formula; space group; functional; remark; mixing energy relative to TaCrP and TiCrP in the P-62m structure [meV/atom]
Ta2TiCr3P3; Amm2, orthorhombic; LDA (VWN); doubtful: it includes the strain energy of another functional's geometry; -21.24
TaTi2Cr3P3; Amm2, orthorhombic; HSE06 hybrid DFT; doubtful: it includes the strain energy of another functional's geometry; -39.79